Task: estimate the GGA-PBEsol result for T2-MgAl2C2.
Answer: conduction-band effective mass 0.35 m_0

Q: What does PBEsol+D3(BJ) give for cubic BP (-1.2% biaxial strain in the (001) plane)?
A: The conduction-band effective mass is 0.31 m_0.
In experiments on unstrained BP (zincblende, F-43m), the electron mass is 0.67 m_e (300 K).

Q: What does GGA-PBEsol give for AlBP2 (P3m1) (+1% biaxial strain in the (11-20) plane, other dimensions held) (remark: doubtful: the gap is so narrow that the bands may be inverted)?
A: The conduction-band effective mass is 0.28 m_0.

Task: estimate the vdW-DF2 result for Cd1 Cl4 Tl2 (I4/mmm) (on the lattice of Cs2CdCl4).
Answer: conduction-band effective mass 0.50 m_0

Q: What does WC give for Ge1 N1 Na1 O1 (R3m)?
A: The conduction-band effective mass is 0.27 m_0.

Q: What does GGA-PBE give for Al1 As3 Ga2 (I-4m2) (+1.5% uniaxial strain along [100])?
A: The conduction-band effective mass is 0.06 m_0.

Task: estimate the LAK result for Be2 Ca1 N2 (I4/mcm).
Answer: conduction-band effective mass 0.54 m_0

Q: What does GGA-PBEsol give for 2H-AlP?
A: The conduction-band effective mass is 0.32 m_0.

Task: estimate the GGA-PBE result for B2 N1 P1 (P-4m2).
Answer: conduction-band effective mass 0.27 m_0

Q: What does GGA-PBE give for marcasite-type RuAs2 (Pnnm)?
A: The conduction-band effective mass is 0.76 m_0.

Task: estimate the GGA-PBE result for S1 Zn1 (F-43m) (on the lattice of ZnSe).
Answer: conduction-band effective mass 0.13 m_0
Experimentally, unstrained S1 Zn1 (zincblende, F-43m) has an electron mass of 0.3 m_e (298 K).

Task: estimate the PBEsol+D3(BJ) result for rock-salt LiF.
Answer: conduction-band effective mass 0.89 m_0

Q: What does GGA-PBEsol give for wurtzite AlN (+1% biaxial strain in the (0001) plane)?
A: The conduction-band effective mass is 0.29 m_0.

Q: What does GGA-PBEsol give for β-SrCN2 (+1.6% biaxial strain in the (0001) plane, other dimensions held)?
A: The conduction-band effective mass is 0.59 m_0.

Task: estimate the GGA-PBEsol result for vacancy-ordered double perovskite Cs2TeCl6 (Fm-3m).
Answer: conduction-band effective mass 0.61 m_0

Q: What does PBE+D3(BJ) give for Al1 B1 N2 (P-4m2)?
A: The conduction-band effective mass is 0.42 m_0.